DFT results

Compound, Case, Functional, Remark, Reacting Ru-C distance at the transition state (shorter of two) [Å], Reacting Ru-C distance at the transition state (longer of two) [Å], Reacting Ru-Ru distance at the transition state [Å]
Ru(0001) (clean surface), "reaction Ru(dmbd)(CO)3 → Ru(dmbd)(CO)2* + CO* (Ru(dmbd)(CO)3 = tricarbonyl(2,3-dimethylbutadiene)ruthenium) at a full inhibitor layer of acetylacetone (enol) (bound by Hacac → C5H7O2* + ½ H2; 2.5 per nm²), simulation cell cross-section 1.57 nm²", r2SCAN+rVV10, "the inhibitors move aside, over an unknown barrier", 1.99, 2.58, 2.82